Simulation summary

- Li2CdSiO4 in C2/m, neutral O vacancy (5-fold site), under -2.4% of biaxial strain in the (001) plane (on the ordered crystal's own axes), 24-atom cell, from the pure elements: revTPSS (remark: doubtful: it includes the strain energy of another functional's geometry) formation energy E_f 5.25 eV
- δ3-molybdenum mononitride, neutral Mo monovacancy (V_{Mo}) (site 2 of 2), 32-atom simulation cell, N-rich chemical potentials: LAK (remark: doubtful: it includes the strain energy of another functional's geometry) formation energy E_f -0.46 eV
- titanium nitride in I4/mmm, #139, neutral Ti monovacancy (V_{Ti}), +3.6% biaxial (001) strain, 32-atom supercell, Ti-rich conditions: DFT-PBE formation energy E_f 3.51 eV
- Mg2HgZnO4 in P4/mmm, neutral O vacancy (next to 2 Hg and 4 Mg), 32-atom cell, from the pure elements: DFT-PBEsol formation energy E_f 1.33 eV
- Mo2STe3 in P3m1, neutral S vacancy, 24-atom cell, from the pure elements: DFT (LDA) (remark: doubtful: it includes the strain energy of another functional's geometry) formation energy E_f 4.07 eV
- AlGaP2 in P-4m2, neutral Ga vacancy (site 2 of 2), 24-atom cell, from the pure elements: revPBE+D3 (remark: doubtful: it includes the strain energy of another functional's geometry) formation energy E_f 4.59 eV
- Al3Pt2 in P-3m1, #164, neutral native Pt interstitial (Pt_{i}), 30-atom simulation cell, Al-rich chemical potentials: LAK (remark: doubtful: it includes the strain energy of another functional's geometry) formation energy E_f 2.81 eV
- C15 Ir2Y, neutral H in an interstitial position (H_{i}), 24-atom simulation cell, Y-rich chemical potentials: PET-OMAD-S (machine-learned potential) formation energy E_f 0.11 eV
- Ge5Si3 in P3m1, neutral Ge vacancy (site 1 of 5), 32-atom cell, Si-rich: DFT-r2SCAN formation energy E_f 2.85 eV
- Si2CGe in P3m1, #156, neutral Ge monovacancy (V_{Ge}), biaxially strained by +2% in the (0001) plane (ordered-cell indices), supercell of 36 atoms, chemical potentials of the pure elements: PET-MAD-S 1.6 (machine-learned potential) formation energy E_f 3.45 eV
- ordered NaCl0.5Br0.5 in R-3m, #166, neutral Na-on-Br antisite defect (Na_{Br}), 28 atoms per supercell, pure elements as reference: DFT-PBE (remark: doubtful: it includes the strain energy of another functional's geometry) formation energy E_f 5.30 eV
- alumina in R-3, #148, neutral Al monovacancy (V_{Al}) (site 3 of 3), 40-atom simulation cell, Al-rich chemical potentials: DFT-PBE formation energy E_f 10.83 eV
- SnTiS3Se in P3m1, #156, neutral Sn-on-Se antisite defect (Sn_{Se}), 24 atoms per supercell, pure elements as reference: DFT (LDA) (remark: doubtful: it includes the strain energy of another functional's geometry) formation energy E_f 1.71 eV
- RuBiO3 in R3c, #161, neutral O monovacancy (V_{O}), 30 atoms per supercell, pure elements as reference: MACE-MPA-0 (machine-learned potential) formation energy E_f 3.01 eV
- SnSi5C6 in P3m1, neutral Si vacancy (site 5 of 5), 36-atom cell, from the pure elements: PBE+D3 (remark: doubtful: it includes the strain energy of another functional's geometry) formation energy E_f 7.10 eV
- ZnCd5Se6 in R3, #146, neutral Cd monovacancy (V_{Cd}) (site 3 of 3), 24 atoms per supercell, pure elements as reference: DFT-r2SCAN (remark: doubtful: it includes the strain energy of another functional's geometry) formation energy E_f 4.01 eV
- monoclinic LaTaO4 in P21/c, neutral O vacancy (site 3 of 4), 24-atom cell, from the pure elements: vdW-DF-cx (remark: doubtful: it includes the strain energy of another functional's geometry) formation energy E_f 6.83 eV
- RuOsAs4 in P2/m, #10, neutral As monovacancy (V_{As}) (next to 1 As, 1 Os and 2 Ru), 24 atoms per supercell, pure elements as reference: DFT-PBEsol (remark: doubtful: it includes the strain energy of another functional's geometry) formation energy E_f 3.77 eV
- Sn2Ni2Cu3Ag in Pm, #6, neutral Sn-on-Ni antisite defect (Sn_{Ni}) (site 2 of 2), 32 atoms per supercell, pure elements as reference: DFT-r2SCAN (remark: doubtful: it includes the strain energy of another functional's geometry) formation energy E_f 1.87 eV
- C15 NaAu2, neutral Au monovacancy (V_{Au}), 24-atom simulation cell, Na-rich chemical potentials: DFT-PBEsol formation energy E_f 0.64 eV
- WGeSi in C2/m, #12, neutral W monovacancy (V_{W}), 36 atoms per supercell, pure elements as reference: DFT-r2SCAN formation energy E_f 2.34 eV
- AuPd in R-3m, #166, neutral Au monovacancy (V_{Au}), 32-atom simulation cell, Au-rich chemical potentials: DFT-PBEsol formation energy E_f 1.36 eV
- ordered AlP0.25As0.5Sb0.25 in P3m1, #156, neutral As monovacancy (V_{As}) (site 1 of 2), 32 atoms per supercell, pure elements as reference: DFT-r2SCAN formation energy E_f 4.18 eV
- B11 AuTi, neutral Ti-on-Au antisite defect (Ti_{Au}), 32-atom simulation cell, Au-rich chemical potentials: PET-OMAD-S (machine-learned potential) formation energy E_f 2.06 eV